{"compound": "Ba2LuSbO6", "space_group": "Fm-3m", "system": "at 300 K", "method": "r²SCAN", "lattice thermal conductivity κL [W/(m K)]": 5.7, "isotope-pure lattice thermal conductivity (LTC) [W/(m K)]": 5.7, "lattice thermal conductivity of a polycrystal with 100 nm grains [W/(m K)]": 4.3, "phonon thermal diffusivity Dph [mm²/s]": 2.4, "volumetric heat capacity at constant volume [MJ/(m³ K)]": 2.33, "heat-capacity-weighted relative anharmonic linewidth (% of phonon frequency)": 1.9}
{"compound": "CuSeO4", "space_group": "Pnma", "system": "at 600 K", "method": "r²SCAN", "phonon thermal conductivity along the a axis [W/(m K)]": 1.7, "LTC along the b-axis [W/(m K)]": 1.5, "lattice thermal conductivity κl in the c direction [W/(m K)]": 1.3}
{"compound": "mcbirneyite (copper(II) orthovanadate)", "system": "evaluated at temperature T = 600 K", "method": "r²SCAN", "lattice thermal conductivity κL [W/(m K)]": 2.1, "isotope-pure lattice thermal conductivity (LTC) [W/(m K)]": 2.1, "lattice thermal conductivity of a polycrystal with 100 nm grains [W/(m K)]": 1.9, "phonon thermal diffusivity Dph [mm²/s]": 0.67, "volumetric heat capacity at constant volume [MJ/(m³ K)]": 3.17, "heat-capacity-weighted relative anharmonic linewidth (% of phonon frequency)": 5.9}
{"compound": "Sr3Ga3Ge2NbO14", "space_group": "P321", "system": "evaluated at temperature T = 300 K", "method": "r²SCAN", "lattice thermal conductivity κL [W/(m K)]": 1.8, "isotope-pure lattice thermal conductivity (LTC) [W/(m K)]": 1.9, "lattice thermal conductivity of a polycrystal with 100 nm grains [W/(m K)]": 1.6, "phonon thermal diffusivity Dph [mm²/s]": 0.80, "volumetric heat capacity at constant volume [MJ/(m³ K)]": 2.32, "heat-capacity-weighted relative anharmonic linewidth (% of phonon frequency)": 3.1}